DFT results

crystal	symmetry	theory	density [g/cm3]	ΔE vs. competing phases [meV per atom]	cohesive energy [eV/atom]	DOS(EF) [per eV per atom]
tetragonal MgSnGe2Se4	P-4m2	r2SCAN+rVV10	5.40	102	3.53	0.02